- Zn4MgSc (space group #191): DFT (r2SCAN) ΔH_f -0.29 eV per atom
- InZnMg (space group #216): DFT (r2SCAN) ΔH_f -0.11 eV per atom
- Sc4CBi2 (space group #139): DFT (r2SCAN) ΔH_f -0.83 eV per atom
- ZnBaP (space group #12): r2SCAN+rVV10 ΔH_f -0.85 eV per atom
- Al2IrBa (space group #166): DFT (r2SCAN) ΔH_f -0.65 eV per atom
- USrBa2O6 (space group #148): DFT (r2SCAN) ΔH_f -3.34 eV per atom; vs lab value: USrBa2O6 (perovskite type): formation enthalpy -3257.3 kJ/mol, or -3.376 eV/atom (298.15 K, solution calorimetry)
- VLi2NaS4 (space group #121): DFT (r2SCAN) ΔH_f -1.24 eV per atom
- Zr5GaSi3 (space group P63/mcm): DFT (r2SCAN) ΔH_f -0.80 eV per atom
- Cr2W3V3 (space group #71): DFT (r2SCAN) ΔH_f 0.00 eV per atom
- GaZn3Y4 (space group #166): DFT (r2SCAN) ΔH_f -0.47 eV per atom
- terbium oxyselenide (space group #164): DFT (r2SCAN) ΔH_f -3.44 eV per atom
- TlRb2SbCl6 (space group #14): r2SCAN+rVV10 ΔH_f -1.62 eV per atom
- AmLiS2 (space group #166): DFT (r2SCAN) ΔH_f -1.81 eV per atom
- MgZn2-type Na2Cs: DFT (r2SCAN) ΔH_f 0.00 eV per atom
- MnRbICl2 (space group #11): r2SCAN+U+rVV10 ΔH_f -1.62 eV per atom
- Li3Rb2F5 (space group #72): DFT (r2SCAN) ΔH_f -2.99 eV per atom
- C30H30ClNO6S (space group #1): r2SCAN+rVV10 ΔH_f -0.17 eV per atom
- ZnNa2Si3O8 (space group #4): DFT (r2SCAN) ΔH_f -2.65 eV per atom
- Li3Pa2USe6 (space group C2/m): DFT (r2SCAN) ΔH_f -1.53 eV per atom
- C12H8CuMo3N4O11 (space group #2): r2SCAN+rVV10 ΔH_f -0.69 eV per atom
- Mg2Ir3PtGe4 (space group P-4m2): DFT (r2SCAN) ΔH_f -0.39 eV per atom
- Ga2PdRu (space group #123): DFT (r2SCAN) ΔH_f -0.51 eV per atom
- SnPuK2Br8 (space group #10): r2SCAN+rVV10 ΔH_f -1.49 eV per atom
- AlZnRh14 (space group #123): DFT (r2SCAN) ΔH_f -0.17 eV per atom
- TaFe2Te3 (space group #11): r2SCAN+rVV10 ΔH_f -0.23 eV per atom
- PdZr2As2 (space group #194): DFT (r2SCAN) ΔH_f -1.07 eV per atom
- CuHoO3 (space group #57): DFT (r2SCAN) ΔH_f -2.34 eV per atom
- PbCdYb (space group #189): DFT (r2SCAN) ΔH_f -0.47 eV per atom
- Fe4Nb5Si4 (space group #87): DFT (r2SCAN) ΔH_f -0.54 eV per atom
- PtSiSb (space group #14): DFT (r2SCAN) ΔH_f -0.51 eV per atom
- Rb2ZrTe3O12 (space group R-3m): DFT (r2SCAN) ΔH_f -1.76 eV per atom
- Ag4Pt5 (space group #139): DFT (r2SCAN) ΔH_f 0.00 eV per atom